Computed values

Task: estimate the HSE06-D3(BJ)//r²SCAN+rVV10 result for the reaction H* + H* → H2(g) (recombinative desorption) at neighbouring atoms of two dimers in one row (Si-H and Si-H) on strained Si(001)-2x1:H (−3.0% in-plane, negative for compression) (2.22 nm² simulation cell) (remark: r2SCAN+rVV10 missed its lab check on barriers).
Answer: forward activation energy 2.31 eV, reverse barrier from the adsorbed products 0.02 eV and overall reaction barrier, maximum energy rise from any state to a subsequent state, including product desorption 2.37 eV

Task: estimate the rev-vdW-DF2//r²SCAN+rVV10 result for the reaction O-SiHCl2* + NH2 → O-SiCl2* + NH3 (hydrogen abstraction by a radical; following O-H* + SiHCl3 → O-SiHCl2* + HCl; the grafted Si is bonded to one O of the surface) on (101) face of α-cristobalite (SiO<sub>2</sub>) bearing 4.9 single silanols (≡Si–OH) per square nanometre (computational cell spanning 1.63 nm^2) (remark: not checked against measurements; depends by tenths of an eV on whether the radical is hydrogen-bonded; depends on whether the radical takes a hydrogen bond).
Answer: forward barrier from the adsorbed state -0.03 eV, energy of the activated complex with the isolated reactants taken as zero -0.10 eV, reverse barrier from the adsorbed products 0.92 eV and effective barrier with desorption included (largest climb from any state to a later one along the reaction path) 0.10 eV